According to DFT (r2SCAN), InSb (F-43m) with S on 1.56% of the Sb sites (2.3×10²⁰ cm⁻³) (periodic array of neutral dopants, at the undoped r2SCAN+rVV10 lattice) (remark: the same calculation in HSE06 missed its lab check) has a spin-orbit correction to the optical effective mass m*$_{opt}$ in a rigid-band model of the pristine host at equal electron density of 0.0 %.